Simulation summary

Task: estimate the r2SCAN+U result for SrCrF$_{5}$ (P2$_{1}$/c, monoclinic).
Answer: electron mass parallel to the c-axis 0.85 m_e and b-axis electron effective mass 47 m_e

Q: What does r2SCAN+rVV10 give for C$_{10}$H$_{11}$NO$_{3}$S (P-1, triclinic)?
A: The average Bader volume of C is 9.5 Å^3, the average Bader volume of H is 6.2 Å^3, the average Bader volume of O is 18.3 Å^3, the average Bader volume of N is 11.7 Å^3 and the average Bader volume of S is 5.6 Å^3.

Task: estimate the r2SCAN result for Rb$_{2}$Pd$_{3}$HfS$_{6}$ (Fmmm, orthorhombic).
Answer: theoretical band-gap energy 1.41 eV

Q: What does r2SCAN+rVV10 give for C15H12FN3O (P21)?
A: The electron effective mass for density of states calculations is 6.7 m_e, the N$_{c}$ at 300 K is 4.4e+20 per cm³, the splitting between the lowest and second-lowest conduction bands is 0.00 eV, the m$_{h}$ is 4.6 m_e, the density-of-states mass m$_{d}$* for holes is 9.4 m_e and the effective valence band density of states (300 K) is 7.3e+20 per cm³.

Task: estimate the r2SCAN+U result for Ag$_{3}$Ni$_{2}$PtO$_{6}$ (C2/m, monoclinic).
Answer: average net Bader charge per Ag atom 0.55 e, average net Bader charge per Ni atom 1.37 e, average net Bader charge per Pt atom 1.65 e and average net Bader charge per O atom -1.01 e

Task: estimate the r2SCAN result for V$_{5}$Mo$_{4}$Fe (P4/mmm, tetragonal).
Answer: average net Bader charge per V atom 0.67 e, average net Bader charge per Mo atom -0.65 e and average net Bader charge per Fe atom -0.74 e

Task: estimate the r2SCAN result for Zr4GaSi (P4/mcc).
Answer: 4d-projected electron count per Zr site in the occupied bands 3.1, Zr 4d-band center vs. E$_{F}$ (occupied states) -1.22 eV, 4s-projected electron count per Ga site in the occupied bands 1.1, Ga 4s-band center vs. E$_{F}$ (occupied states) -6.34 eV, 4p-projected electron count per Ga site in the occupied bands 2.5 and Ga 4p-band center vs. E$_{F}$ (occupied states) -2.01 eV

Q: What does r2SCAN give for Mg$_{2}$AgIn$_{2}$ (Amm2, orthorhombic)?
A: The plasma energy is 7.77 eV, the rms electron group velocity at E$_{F}$ is 12.3 ×10⁵ m/s, the resistivity–mean free path product (ρλ) is 10.6 ×10⁻¹⁶ Ω m², the plasma frequency along the direction where it is lowest is 7.26 eV, the largest intraband plasma frequency is 8.02 eV and the figure of merit ρλ along the optimal transport axis is 9.98 ×10⁻¹⁶ Ω m².

Q: What does r2SCAN+rVV10 shifted to the HSE06 gap give for TmPaS$_{4}$ (P2/m, monoclinic)?
A: The refractive index at 589 nm nearly normal to the ab plane is 2.41, the refractive index along the b axis at 589 nm is 2.72 and the n (λ = 589 nm, E at 8° to a) is 2.76.

Task: estimate the r2SCAN result for Ag$_{3}$OF$_{2}$ (C2/m, monoclinic).
Answer: O-site V$_{zz}$ -5.12 ×10²¹ V/m², EFG asymmetry (O) 0.66, absolute value of eQV_zz/h at the oxygen nucleus 3.17 MHz, frequency of the uppermost O NQR line 0.887 MHz, F-site V$_{zz}$ 3.40 ×10²¹ V/m² and EFG asymmetry (F) 0.55

Q: What does r2SCAN+U give for Li$_{2}$YUF$_{8}$ (I-4, tetragonal)?
A: The d$_{NN}$(Li–F) is 1.90 Å, the d$_{NN}$(Y–F) is 2.25 Å and the d$_{NN}$(U–F) is 2.40 Å.

Task: estimate the r2SCAN result for Mg$_{8}$Zn$_{2}$In (Immm, orthorhombic).
Answer: interband ε$_{2}$ at 3 eV 6.5 and interband ε$_{2}$ at 5 eV 1.1

Q: What does r2SCAN give for Pt$_{5}$Zn (C2/m, monoclinic)?
A: The stiffness coefficient c$_{46}$ is 13.4 GPa.

Q: What does r2SCAN give for NiPt2In4 (R-3m)?
A: The average Bader volume of Ni is 14.9 Å^3, the average Bader volume of Pt is 24.7 Å^3 and the average Bader volume of In is 19.5 Å^3.

Q: What does r2SCAN shifted to the HSE06 gap give for Li$_{6}$O(AsO$_{4}$)I (F-43m, cubic)?
A: The n$_{∞}$ is 1.76, the optical dielectric constant is 3.09, the refractive index at 589 nm is 1.78, the V$_{d}$ is 43, the direct-transition absorption onset at α = 1 × 10⁴ cm⁻¹ is 5.44 eV and the theoretical absorption onset energy minus bandgap is 0.11 eV.

Q: What does r2SCAN+rVV10 give for Y$_{6}$Te$_{2}$S (C2/m, monoclinic)?
A: The maximum ρλ over the transport axes is 52.4 ×10⁻¹⁶ Ω m².

Task: estimate the r2SCAN+U shifted to the HSE06 gap result for CuNi$_{2}$AsO$_{6}$ (R3, rhombohedral).
Answer: theoretical absorption onset energy minus bandgap 0.03 eV, direct-transition absorption onset at α = 10 × 10⁴ cm⁻¹ 1.38 eV, direct absorption coefficient at 589 nm 35 per μm and ideal PCE at 0.5 μm absorber thickness (direct transitions only) 32.6 %

Q: What does r2SCAN shifted to the HSE06 gap give for Sr$_{3}$Ga$_{2}$N$_{4}$ (Pnna, orthorhombic)?
A: The real part of the refractive index for E ∥ a at 589 nm is 2.41, the refractive index along the b axis at 589 nm is 2.46 and the refractive index for 589 nm light polarised parallel to the c-axis is 2.38.

Task: estimate the r2SCAN result for ZrVNi (Imma).
Answer: site-projected magnetic moment of Ni 0.24 μ_B

Q: What does r2SCAN+rVV10 shifted to the HSE06 gap give for double perovskite cesium silver indium bromide?
A: The direct absorption coefficient at 589 nm is 0.79 per μm and the ideal PCE at 0.5 μm absorber thickness (direct transitions only) is 14.8 %.

Q: What does r2SCAN shifted to the HSE06 gap + spin-orbit coupling give for Na2TeBr6 (R-3)?
A: The n$_{∞}$ is 2.22, the optical dielectric constant is 4.93, the refractive index at 589 nm is 2.44, the optical birefringence (λ → ∞) is 0.006, the birefringence Δn at 589 nm is 0.015 and the V$_{d}$ is 5.7.

Q: What does r2SCAN give for LaCeNi$_{2}$Ge$_{4}$ (Amm2, orthorhombic)?
A: The La-site V$_{zz}$ is -3.38 ×10²¹ V/m², the EFG asymmetry (La) is 0.80, the absolute value of eQV_zz/h at the lanthanum nucleus is 16.9 MHz and the frequency of the uppermost La NQR line is 3.36 MHz.

Q: What does r2SCAN+rVV10 give for C$_{6}$H$_{4}$BrClO (P2$_{1}$/c, monoclinic)?
A: The average Bader volume of C is 10.3 Å^3, the average Bader volume of H is 5.3 Å^3, the average Bader volume of O is 15.2 Å^3, the average Bader volume of Br is 34.6 Å^3 and the average Bader volume of Cl is 30.7 Å^3.

Task: estimate the r2SCAN result for PbTa$_{3}$(PO$_{4}$)$_{6}$ (R3, rhombohedral).
Answer: average net Bader charge per Pb atom 1.96 e, average net Bader charge per Ta atom 3.17 e, average net Bader charge per P atom 3.91 e and average net Bader charge per O atom -1.46 e